Calculated properties

According to LAK, TiZrSe4 (P2/m) (remark: doubtful: the average over energy may be far from the value at the Fermi level itself, and can even change the other way) has a DOS near E_F (about ±0.4 eV) of 0.135 states/eV per atom.
At the rev-vdW-DF2 level, W substituting for V in VCrB2 (Amm2) (1 in 7) shows a DOS near E_F (about ±0.4 eV) of 0.556 states/eV per atom.
According to r2SCAN, a Ti-for-Si substitution in TaSi2 (P3_212) (1 in every 18 substituted) has a DOS near E_F (about ±0.4 eV) of 0.310 states/eV per atom.
At the HSE06 level, a Mn-for-Ir substitution in Al6Cu2CoIr (P3m1) (1 in every 4 substituted) shows a DOS near E_F (about ±0.4 eV) of 0.259 states/eV per atom.
According to SG4, GaAgSe2 (C2/m) has a DOS near E_F (about ±0.4 eV) of 0.346 states/eV per atom.
According to PBEsol, In substituting for Sn in A15 Mo3Sn (Pm-3n) (1 in 8) has a DOS near E_F (about ±0.4 eV) of 0.571 states/eV per atom.
According to PBEsol, a Cd-for-Cu substitution in CuAgSc4 (P4/mmm) (1 in every 4 substituted) has a DOS near E_F (about ±0.4 eV) of 1.317 states/eV per atom, a DOS spin polarization near E_F of 5.75 % and a largest single-site spin moment (m_max) of 0.312 μ_B.
At the LDA level, a Ta-for-Nb substitution in 2H-NbSe2 (1 in every 8 substituted) shows a DOS near E_F (about ±0.4 eV) of 0.736 states/eV per atom.
According to HSE03, a Co-for-Ni substitution in NiRhSi2 (P4mm) (1 in every 8 substituted) has a DOS near E_F (about ±0.4 eV) of 0.322 states/eV per atom.
According to PBEsol, a Cd-for-Zn substitution in ZnNi2V (P4/mmm) (1 in every 8 substituted) has a DOS near E_F (about ±0.4 eV) of 0.724 states/eV per atom.
At the LDA level, a neutral Sb antisite on the In site in BiIn2Ni6Sb (P-6m2) (supercell size: 30 atoms) shows a DOS near E_F (about ±0.4 eV) of 0.595 states/eV per atom.
According to HSE06, an As-for-Ge substitution in Au2CaGe2 (I4/mmm) (1 in every 10 substituted) has a DOS near E_F (about ±0.4 eV) of 0.246 states/eV per atom.
According to TPSS, Ta4Nb4HfTiC10 (P2/m) has a DOS near E_F (about ±0.4 eV) of 0.305 states/eV per atom.
At the r2SCAN level, a Ni-for-Pd substitution (12-fold site) in Pd5La3Si (C2/m) (1 in every 20 substituted) shows a DOS near E_F (about ±0.4 eV) of 0.495 states/eV per atom.
According to r2SCAN+D3(BJ), Ir2Ti3Ge3 (P-62m) has a DOS near E_F (about ±0.4 eV) of 0.570 states/eV per atom.
At the r2SCAN level, TiHfSi (Pnma) shows a DOS near E_F (about ±0.4 eV) of 0.841 states/eV per atom.
At the r2SCAN level, BeAg2SnTe4 (I-42m) (remark: doubtful: the average over energy may be far from the value at the Fermi level itself, and can even change the other way) shows a DOS near E_F (about ±0.4 eV) of 0.185 states/eV per atom.
At the HISS level, an Al-for-Zn substitution in ZnAgSc4 (P4/mmm) (1 in every 4 substituted) shows a DOS near E_F (about ±0.4 eV) of 0.893 states/eV per atom.
At the OFR2 level, As substituting for S (site 2 of 2) in Pt3S2Se2Te2 (P3m1) (1 in 8) shows a DOS near E_F (about ±0.4 eV) of 0.284 states/eV per atom.
According to PBEsol+SOC, a Zr-for-Y substitution in Ir4YSr (F-43m) (1 in every 4 substituted) has a DOS near E_F (about ±0.4 eV) of 0.799 states/eV per atom.
At the HSE06 level, In2Cu3 (P-3m1) shows a DOS near E_F (about ±0.4 eV) of 0.188 states/eV per atom.
According to HISS, SnZn4Ag3Sr2 (C222) has a DOS near E_F (about ±0.4 eV) of 0.376 states/eV per atom.
According to HSE06, a neutral missing Pt atom (site 3 of 4) in Pt9TiSc2 (P4/mmm) (supercell size: 24 atoms) has a DOS near E_F (about ±0.4 eV) of 0.439 states/eV per atom.
At the vdW-DF level, a neutral missing Y atom in AuYLaSi3 (Fmmm) (supercell size: 24 atoms) shows a DOS near E_F (about ±0.4 eV) of 0.382 states/eV per atom.